Q: What does r²SCAN give for an isolated [110] wire in vacuum, 0.81 nm in diameter, of Rh in Fm3̄m, cubic (10 atoms/cell) (remark: magnetic here, unlike the bulk, perhaps spuriously; functionals differ widely on its moments; a lower magnetic state may have been missed)?
A: The DOS at EF is 1.16 states/(eV atom).

Q: What does PBEsol on rescaled r²SCAN geometries give for a freestanding (110) thin film (t = 0.43 nm) of ScAl₃ in Pm3̄m, cubic (3-layer slab, Al-terminated on both sides) (remark: functionals differ widely on its moments)?
A: The DOS at EF is 0.847 states/(eV atom).

Q: What does GGA-PBEsol give for randomly placed C atoms on Si sites in NiSi in Pnma (12.0 per 100 lattice sites, or 24% of the Si sites) (remark: many defects may have changed form on relaxing; not fully relaxed)?
A: The DOS at EF is 0.33 states/(eV atom).

Q: What does LDA on PBEsol geometries give for PtSi (amorphous) (quenched from the melt) (remark: a learned potential made the glass)?
A: The DOS at EF is 0.30 states/(eV atom) and the energy above the Pnma crystal is 0.205 eV/atom.